monoclinic PaSc2Tl3S6 (space group C2/m) was studied in r2SCAN+rVV10, where its ⟨V_Bader⟩(Tl) equals 30.9 Å³, its ⟨V_Bader⟩(Sc) equals 10.2 Å³, its ⟨V_Bader⟩(Pa) equals 19.6 Å³ and its ⟨V_Bader⟩(S) equals 27.6 Å³.
Within DFT-HSE06, cubic Cr4GaS8 (space group F-43m) is found to have a theoretical bandgap of 0.00 eV.
Within DFT-r2SCAN, Mg6ZnIn2 (space group P-62m) is found to have a CIE L* of 92, a CIELAB a* (+ red, − green) of 0.00, a b* of -1 and a CIELAB chroma C* of 1.
Within DFT-r2SCAN, tetragonal CrWSi2 (space group P4mm) is found to have a reflectance at a wavelength of 450 nm of 48 %, a reflectance at a wavelength of 550 nm of 55 %, a reflectance at a wavelength of 633 nm of 55 % and a reflectance at a wavelength of 650 nm of 55 %.